DFT results

formula  system  theory  remark  result
gas-phase reaction SiH3Et → SiH2 + C2H6  -  PBE0-D3(BJ)  the same calculation in ωB97M-V missed its lab check  one-step enthalpic barrier at 298 K 277.7 kJ mol⁻¹; entropy change from reactants to transition state at 298 K and 1 bar, one step 10 J/(mol K)
[In(CH3N5)(OH)(H2O)4]²⁺(aq) ⇌ [In(CH3N5)(OH)2(H2O)3]⁺(aq) + H⁺(aq)  ligand, in any protonation state: 5-aminotetrazolate  ωB97M-V/C-PCM//B3LYP-D4 with no outer waters and a literature proton hydration energy  the same calculation in ωB97M-V/SMD missed its lab check  acid dissociation exponent at 25 °C -1.4
electron-induced dipolar dissociation of gaseous CF2I2 into I⁻ and CF2I⁺  -  r²SCAN-D4//ωB97X-D3(BJ)  not checked against measurements  thermochemical onset at 0 K 7.04 eV
reaction GaF2(OH)(g) + e⁻ → GaF2(g) + OH⁺(g) + 2e⁻  -  r²SCAN-D4//ωB97X-D3(BJ)  not checked against measurements  thermochemical onset at 0 K 17.05 eV